Calculated properties

reaction Ru(dmpd)2* → Ru(dmpd)* + dmpd* on Ru(0001) precovered with 5.0 H per nm², 1.59 nm² cell, dmpd: 2,4-dimethylpentadienyl
functional: harmonic transition-state theory on r2SCAN+rVV10//rev-vdW-DF2
remark: the same calculation in rev-vdW-DF2 missed its lab check on clean surfaces' barriers; the barrier may be far too high, as the path may not begin at the reactant's lowest pose; the search may have missed a lower arrangement of the layer; DFT didn't follow the whole path; the saddle is mainly another motion than the bond's breaking; may be too fast, as any rise to the separated fragments isn't counted
base-10 logarithm of the forward reaction rate constant in s⁻¹ at 200 °C: 2.9
base-10 logarithm of the forward reaction rate constant in s⁻¹ at 300 °C: 4.7
base-10 logarithm of the forward reaction rate constant in s⁻¹ at 400 °C: 5.9

dissociation of adsorbed CH<sub>3</sub> into adsorbed CH<sub>2</sub> and H on Rh(211) with 7.5 preadsorbed CH<sub>3</sub> per nm², surface cell area 1.07 nm²
functional: harmonic transition-state theory on rev-vdW-DF2
remark: this method missed its lab check on clean surfaces' barriers; the layer rearranges into a higher form than its reference, and a lower one may exist
base-10 logarithm of the forward reaction rate constant in s⁻¹ at 200 °C: 10.9
base-10 logarithm of the forward reaction rate constant in s⁻¹ at 300 °C: 11.3
base-10 logarithm of the forward reaction rate constant in s⁻¹ at 400 °C: 11.6

reaction IrCp(CO)2* → IrCp(CO)* + CO* on Ir(111) precovered with 5.6 NH per nm², surface cell area 1.61 nm²
functional: harmonic transition-state theory on r2SCAN+rVV10//rev-vdW-DF2
remark: the same calculation in rev-vdW-DF2 missed its lab check on clean surfaces' barriers; the layer rearranges into a lower form than its reference; the layer has a lower arrangement that the search missed; counts from the reactant's rearranged layer; the top may be too high, as its layer is in a higher form than the reactant's; the search may have missed a lower arrangement of the layer; may be too fast, as any rise to the separated fragments isn't counted
base-10 logarithm of the forward reaction rate constant in s⁻¹ at 200 °C: 5.8
base-10 logarithm of the forward reaction rate constant in s⁻¹ at 300 °C: 7.0
base-10 logarithm of the forward reaction rate constant in s⁻¹ at 400 °C: 7.8

surface reaction MoO<sub>2</sub>I<sub>2</sub>(ads) + H(ads) → MoO<sub>2</sub>I(ads) + HI(ads) on Mo(321) bearing 10.8 preadsorbed H per nm², surface cell area 1.11 nm²
functional: harmonic transition-state theory on optB88-vdW//rev-vdW-DF2
remark: the same calculation in rev-vdW-DF2 missed its lab check on clean surfaces' barriers; the layer rearranges into a higher form than its reference, and a lower one may exist; it may split as it lands; the path's real top is probably higher; only an estimate, as no saddle converged; may be too fast, as any rise to the separated fragments isn't counted
200 °C forward rate constant per site at unit coverages, log10(k/s⁻¹): -9.6
300 °C forward rate constant per site at unit coverages, log10(k/s⁻¹): -5.5
400 °C forward rate constant per site at unit coverages, log10(k/s⁻¹): -2.6